| formula | case | theory | remark | result |
|---|---|---|---|---|
| the reaction CH3CH2O* → CH3CHO* + H* on Rh(111) | - | optB88-vdW//rev-vdW-DF2 | the same calculation in rev-vdW-DF2 missed its lab check | activation energy from the adsorbed reactant 0.66 eV |
| decomposition of CH₂C* into CHC* and H* over Si/Ti-terminated TiSi₂(131) in the C54 phase (lattice constants ordered a < b < c) | - | rev-vdW-DF2 | this method missed its lab check | activation energy from the adsorbed reactant 1.07 eV |
| decomposition of adsorbed MoO(CH₂CHCH₂) to adsorbed MoO and adsorbed CH₂CHCH₂ on the Mo(321) surface | - | optB88-vdW//rev-vdW-DF2 | the same calculation in rev-vdW-DF2 missed its lab check | activation energy from the adsorbed reactant 0.50 eV |
| the reaction SiI2N(C(CH3)(NCH(CH3)2))(CH(CH3)2)* → SiIN(C(CH3)(NCH(CH3)2))(CH(CH3)2)* + I* on Ni-terminated δ-Ni2Si(100) (axes b < a < c) | - | rev-vdW-DF2 | this method missed its lab check | activation energy from the adsorbed reactant 0.24 eV |
| reaction Ru(tmm)(CO)3* → Ru(CO)3* + tmm* on Al-terminated RuAl(100) | tmm: trimethylenemethane | RPBE//rev-vdW-DF2 | DFT didn't follow the whole path | activation energy from the adsorbed reactant 0.30 eV; transition-state energy referenced to the vapour-phase reactant 0.05 eV |
| the reaction W(OH)F4* → WF4* + OH* on W(110) | - | optB88-vdW//rev-vdW-DF2 | the same calculation in rev-vdW-DF2 missed its lab check | activation energy from the adsorbed reactant 0.13 eV |
| the reaction IrHCl2* → IrCl2* + H* on Ir(111) | - | r2SCAN+rVV10//rev-vdW-DF2 | the same calculation in rev-vdW-DF2 missed its lab check | activation energy from the adsorbed reactant 0.38 eV |
| reaction Ti(CH3CH(CH3)O)2(NH2)* → Ti(CH3CH(CH3)OH)(CH3CH(CH3)O)(NH)* on N/Ti-terminated TiN(100) | - | RPBE//rev-vdW-DF2 | - | activation energy from the adsorbed reactant 1.53 eV |
| reaction Ru(C6H6)(chd)* → Ru(cyclo[CCHCHCHCHCH])(chd)* + H* on Ru(0001) | chd: 1,3-cyclohexadiene | RPBE//rev-vdW-DF2 | the reactant is unbound in this method, so this means little | activation energy from the adsorbed reactant 0.53 eV |
| reaction Mo(cyclo[CCHCHCHCHCH])(C6H6)* → Mo(C6H6)* + cyclo[CCHCHCHCHCH]* on Si-terminated tetragonal MoSi2(112) | - | rev-vdW-DF2 | this method missed its lab check; the path may rise further; only an estimate, as no saddle converged | activation energy from the adsorbed reactant 0.69 eV |
| the reaction AlH2(CH3)* → AlH(CH3)* + H* on Al-terminated θ-CuAl2(001) | - | RPBE//rev-vdW-DF2 | - | activation energy from the adsorbed reactant 0.32 eV; transition-state energy referenced to the vapour-phase reactant -1.19 eV |
| the reaction cyclo[CH(SiCl2)CHCHCHCH]* → cyclo[CH(SiCl)CHCHCHCH]* + Cl* on Co/Si-terminated CoSi(100) | - | r2SCAN+rVV10//rev-vdW-DF2 | the same calculation in rev-vdW-DF2 missed its lab check; the slab's lower magnetic state isn't used | activation energy from the adsorbed reactant 0.08 eV |